MnFeSSe [R3m], +1.2% biaxial strain in the (10-10) plane; DFT-PBEsol; mean Fermi velocity 3.028 10⁵ m/s; largest spin moment on one atom 3.362 μB; energy relative to the unstrained cell 2.265 meV/atom; mean in-plane stress, positive in tension 2.135 GPa
FeCoSi4 [R-3m], at 5 GPa; rev-vdW-DF2; density of states within about 0.2 eV of the Fermi level 0.581 states/eV per atom